DFT results

| Formula | Case | Method | Remark | min. O-O bond distance [Å] | d_max(O–O) [Å] | Height relative to the topmost heavy atom of the surface before adsorption [Å] |
|---|---|---|---|---|---|---|
| OH-terminated α-cristobalite SiO2(101) bearing 4.9 single Si–OH groups per square nanometer | O atom (in C2H7O3Si; bonded to 2 O) of the adsorbed product of the step O-SiHMe2* + O3 → O-SiMe2(OOOH)* (earlier: SiH2Me2 binds at O-H and loses H as H2), adsorption density 0.61 nm⁻² | r2SCAN+rVV10 | the product may have lower forms | 1.42 | 1.45 | 2.4 |